Simulation summary

When Cl on O's site in wurtzite BeO (space group P63mc) (in the growth that favours it most, with chemical potentials relative to the elements of -2.47 eV for Cl and -5.95 eV for O) is calculated with r2SCAN with HSE06 band edges (remark: not converged with the cell's size; not checked against measurements), the formation energy in the +1 charge state with the Fermi level at the valence band maximum is -1.99 eV, the formation energy in the 0 charge state with the Fermi level at the valence band maximum is 6.47 eV, the formation energy in the -1 charge state with the Fermi level at the valence band maximum is 14.95 eV and the formation energy for EF in the middle of the band gap is 2.80 eV.
We ran r2SCAN+rVV10 on Cu(100)-supported Pt2 cluster (lowest-energy 2D structure, lying flat) and found that its shortest Pt-Pt internuclear distance in the cluster is 2.61 Å, its shortest bond length to surface Cu is 2.45 Å, its net atomic charge summed over the cluster, Bader method is -0.93 e, its total Hirshfeld spin moment of the cluster is 0.0 Bohr magnetons and its adhesion energy from a single-point free-cluster reference at the supported geometry (positive if bound) is 8.05 eV.
We ran B2GP-PLYP-D3(BJ)//ωB97X-D3(BJ) on the gas-phase dissociative ionization e⁻ + HfCl3(NEtMe) → HfCl3⁺ + NEtMe + 2 e⁻ (remark: not checked against measurements) and found that its thermodynamic threshold (T = 0 K) is 12.11 eV.
When gaseous Pt(allyl)2 is calculated with ωB97M-V//PBE0-D3(BJ), the ground-state spin multiplicity, M = 2S + 1 is 1.